DFT results

Sc<sub>3</sub>InAl<sub>2</sub>N<sub>6</sub> in Cm; r2SCAN meta-GGA; a-axis lattice constant: 12.08 Å; unit cell dimension b: 3.393 Å; lattice parameter c: 7.893 Å; ρ<sub>calc</sub>: 4.073 g/cm3; mean NN distance: 1.977 Å; angle between the a and c axes of the conventional cell: 102.2 °
cubic HfO<sub>2</sub> in Fm-3m; r²SCAN+D3(BJ); calculated direct gap E<sub>g</sub>,dir: 4.320 eV [experimental value: HfO2 (phase not stated): smallest direct gap 5.9 eV]
AgCrTe<sub>2</sub> in R3m, +1% equibiaxial strain in (0001); GGA-PBE; net magnetic moment μ: 0.75 Bohr magnetons per atom
In2SeS in P-6m2, +1% biaxial strain in the (0001) plane; r²SCAN+D3(BJ); hole conductivity effective mass (directional harmonic mean): 0.251 m₀; E(ε) − E(0): 1.528 meV per atom; mean in-plane stress σ<sub>∥</sub> (positive = tensile): 0.885 GPa
GeSb<sub>2</sub>Te<sub>4</sub> in R-3m, -1.2% equibiaxial strain in (0001); GGA-PBEsol; a-axis lattice constant: 4.194 Å; lattice parameter c: 39.36 Å; ρ<sub>calc</sub>: 6.868 g/cm3; mean NN distance: 2.970 Å; shortest center-to-vertex distance in the Sb coordination polyhedron: 3.010 Å; longest Sb bond length in the first coordination shell: 3.129 Å [experimental value: unstrained GeSb2Te4 (stable, layered, R-3m): density 6.467 g/cm³ (calculated from lattice parameters); unstrained GeSb2Te4 (trigonal, R-3m): a = 4.25, c = 41 Å]
Hf<sub>2</sub>N<sub>2</sub>O in Cm; GGA-PBEsol; calculated band gap: 1.81 eV
AlTaO<sub>4</sub> in Cmc2<sub>1</sub>, +3% strain along the [001] axis, no transverse cell relaxation; DFT-LDA (remark: doubtful); hole conductivity effective mass (directional harmonic mean): 1.443 m₀
AgInSn<sub>2</sub> in P-6m2, -1% [11-20] uniaxial strain; DFT-LDA; volume: 24.7 A^3/atom